Simulation summary

r2SCAN+rVV10 predicts that GaN(10-10) carrying 8.1 × 10¹⁴ HCl cm⁻² on a termination of one NH2 per top Ga and one H per top N (0.99 nm² supercell) (remark: from a provisional projection) has a ⟨ICOHP⟩ of H–N bonds, added H bound to 1 N of -8.48 eV and an average H–N ICOBI of added H atoms coordinated to 1 N of 0.80.